Calculated properties

| formula | symmetry | theory | formation energy [eV per atom] |
|---|---|---|---|
| C14H18Br2N2S2 | P-1, no. 2 | r2SCAN+rVV10 | -0.06 |
| C6H4BF3O2 | P21/c, no. 14 | r2SCAN+rVV10 | -0.86 |